compound & space group & system & theory & result \\
\hline
ordered Sn₀.₂₅Ge₀.₇₅Te & C2/m & - & PET-MAD-S 1.6 (machine-learned potential) & formation energy from the elements -0.07 eV atom⁻¹ \\
Ga₅AlSb₆ & Cm & applied [010]–[100] shear of +5.4% & DFT-PBEsol & E_strained − E_unstrained 6.479 meV per atom; tangential stress 1.339 GPa \\